Calculated properties

1. Sr3CoC3P2N [Pm]: LAK (remark: doubtful: it includes the strain energy of another functional's geometry) energy of formation -0.40 eV/atom
2. LiNbIrGa [F-43m]: RPA@r2SCAN (remark: doubtful: it includes the strain energy of another functional's geometry) energy of formation -0.62 eV/atom